When a substitutional Zn impurity at the Ga site neighboring a substitutional Mg impurity at the Ga site (Zn_Ga–Mg_Ga) in GaN (charge -1, spin 1/2, about C1 symmetry, nucleus: Ga with 4 N at 1.92 to 1.96 Å, 3.64 Å from the atom with the most spin) is calculated with r2SCAN on HSE06 geometries, the ⁶⁹Ga quadrupole coupling constant is -7.78 MHz and the Voronoi spin population of the atom is -0.002 electrons. When a substitutional Be impurity at the Ga site neighboring a substitutional Al impurity at the Ga site (Be_Ga–Al_Ga) in β-Ga2O3 [No. 12] (charge +1, spin 1, on the Ga site with 4 O at a mean 1.84 Å and the Ga site with 6 O at a mean 2.00 Å, about C1 symmetry, nucleus: Ga with 6 O at 1.92 to 2.16 Å, 2.16 Å from the atom with the most spin) is calculated with DFT-HSE06, the ⁶⁹Ga quadrupole coupling constant is 26.5 MHz, the η is 0.25, the Voronoi spin population of the atom is -0.007 electrons, the s-projected spin magnetization within the atom's PAW sphere is -0.002 electrons, the atomic p spin population ρp (PAW sphere) is -0.005 electrons and the d-projected spin magnetization within the atom's PAW sphere is -0.001 electrons.